{"formula": "Br6LiRb2Rh", "sg": "P-3m1, no. 164", "xc": "r2SCAN+rVV10", "volume [Å³/atom]": 28.8}
{"formula": "Ba2O6SbYb", "sg": "Fm-3m, no. 225", "xc": "DFT-r2SCAN", "calculated least direct gap [eV]": 0.95}
{"formula": "MnNiO5S", "sg": "C2/m, no. 12", "xc": "DFT-r2SCAN", "magnetic moment [μB/atom]": 0.38}
{"formula": "GeI", "sg": "P-3m1, no. 164", "xc": "DFT-HSE06", "calculated band gap [eV]": 0.00}
{"formula": "Cs5Cd2F9", "sg": "I4/mmm", "xc": "DFT-r2SCAN", "magnetic moment [μB/atom]": 0.00}
{"formula": "C49 hafnium disilicide", "sg": "Cmcm, no. 63", "xc": "DFT-r2SCAN", "density [g/cm³]": 8.02, "energy above competing phases [meV/atom]": 10, "cohesive energy [eV/atom]": 5.79, "states at Fermi level [per eV per atom]": 0.21, "measured": "density 8 g/cm³"}
{"formula": "Pr5C2Cl9", "sg": "P-1", "xc": "r2SCAN+rVV10", "remark": "4f moments left out", "magnetic moment [μB/atom]": 0.00}
{"formula": "F12Fe2Li3Mn", "sg": "I41md, no. 109", "xc": "r2SCAN+U", "largest altermagnetic splitting [eV]": 0.48, "mean altermagnetic splitting [eV]": 0.188, "lead of the best altermagnetic order over the best other [meV per magnetic atom]": 5.5}
{"formula": "B2Mo2Ru", "sg": "P4/mbm, no. 127", "xc": "DFT-r2SCAN", "formation energy [eV/atom]": -0.31}
{"formula": "Ca2Pt3O8", "sg": "R-3m", "xc": "DFT-PBE", "formation energy [eV/atom]": -1.38}
{"formula": "BrCdCl2Rb", "sg": "P4/mbm, no. 127", "xc": "DFT-PBEsol", "formation energy [eV/atom]": -1.41}
{"formula": "La2NbO7Sc", "sg": "Imma, no. 74", "xc": "DFT-r2SCAN", "magnetic moment [μB/atom]": 0.00}